Calculated properties

With DFT (r2SCAN), we obtain for wurtzite AlN with 16.7% Mg and 16.7% Si on the cation sublattice ((0001) film, in-plane biaxial strain -3%, a single quasi-random Al₃₂Mg₈Si₈N₄₈ configuration) (remark: not checked against measurements) an ε⊥(0) relative to c at fixed strain of 7.64 and a static dielectric constant along c at fixed strain of 8.98.

With transition-state theory on r²SCAN+rVV10, we obtain for bis(ethylcyclopentadienyl)ruthenium adsorbed on a full inhibitor layer of (dimethylamino)trimethylsilane (bound by SiMe3(NMe2) → SiC5H14N* + ½ H2; 2.0 per nm²) on clean Co(0001) surface (surface cell area 1.47 nm²) (remark: not checked against measurements; with estimated vibrations) an activation energy of non-dissociative desorption at 250 °C (Arrhenius) of 0.78 eV, a log10 of the attempt frequency for molecular desorption in s⁻¹ at 250 °C of 18.2, a log10(k_des/s⁻¹) for molecular desorption at 150 °C of 9.0, a log10(k_des/s⁻¹) for molecular desorption at 250 °C of 10.8 and a log10(k_des/s⁻¹) for molecular desorption at 350 °C of 11.9.

With LAK on r²SCAN geometries, we obtain for an O atom (bonded to 2 Ga and 1 Zn; 2.69 Å from the defect) at interstitial H (charge -1; as H on metal; nearest metals In at 1.8 Å, Ga at 2.3 Å, Ga at 2.7 Å, Zn at 2.8 Å and Zn at 3.0 Å) in amorphous In-Ga-Zn oxide (In:Ga:Zn = 4:2:3) (remark: such values missed their lab check; a learned potential made the glass; usually not the lowest form at this charge) a C_Q (e²qQ/h) of ¹⁷O of 5.12 MHz.

Calculations on the gas-phase dissociative electron attachment e⁻ + MoO2Cl(OiPr) → MoO2Cl⁻ + OiPr with B2GP-PLYP-D3(BJ)//ωB97X-D3(BJ) (remark: not checked against measurements; a ground state's spin is unsure) yield a thermochemical threshold at 0 K of 2.25 eV.

With DLPNO-CCSD(T)/CBS//B3LYP-D4 plus ωB97M-V/SMD solvation, we obtain for the aqueous cleavage of the Si-B bond of Si(OH)3-BH3⁻ (a cluster model of boron-doped silicon) by HF (3 further explicit waters, etchant at 1 mol/L, direct path with no adduct) (remark: this method missed its lab check) a ΔG of the reactant complex vs. separated reactants (25 °C) of 18.9 kJ mol⁻¹, a free energy of activation for step 1 (hydrogen transfer) relative to the separate reactants at 25 °C of 79.6 kJ mol⁻¹, a G_rel (intermediate, scissile bond intact, 25 °C, zero at separated reactants) of 15.8 kJ mol⁻¹, a Gibbs energy of the second transition state relative to the separated reactants (Si-F forms and Si-B breaks, 25 °C) of 39.0 kJ/mol and a ΔG(separated reactants → product complex) at 25 °C of -109.8 kJ mol⁻¹.

Calculations on an H atom (neighbours Ga at 1.58 Å (which has 3 O), Ga at 1.94 Å (4 O); nearest O at 2.46 and 2.49 Å; H at 2.20 Å) at an O vacancy holding two H (charge 0; as two H on metals; the missing O was bonded to 3 Ga; nearest metals Ga at 1.9 Å, Ga at 2.0 Å, Ga at 2.4 Å, Ga at 3.3 Å and Ga at 3.4 Å) in amorphous Ga-Zn oxide (Ga:Zn = 2:1) with DFT (r2SCAN) (remark: such values missed their lab check, which had only other elements; a learned potential made the glass) yield a ²H quadrupolar coupling constant (C_Q) of 0.096 MHz and an electric-field-gradient (EFG) asymmetry η of 0.04.

With r²SCAN-D4//ωB97X-D3(BJ), we obtain for the gas-phase dissociation BCl2(NEt2) → BCl2 + NEt2 (remark: not checked against measurements) a BDE(0 K) of 4.93 eV.

Calculations on an In atom (bonded to 5 O; 2.76 Å from the defect) at interstitial H (charge -1; as a hydroxyl; nearest metals Zn at 2.3 Å, Zn at 2.5 Å, In at 2.8 Å, In at 2.8 Å and Zn at 2.9 Å) in amorphous phase of In-Ga-Zn-O with 3:1:2 cation stoichiometry with HSE06 on r²SCAN geometries (remark: such values missed their lab check, which had only other elements; a learned potential made the glass; it may ionize in a larger cell; metals trap two of the electrons, and in HSE06 such forms are almost never as stable as charge +1) yield an indium-115 quadrupolar coupling C_Q of 191 MHz.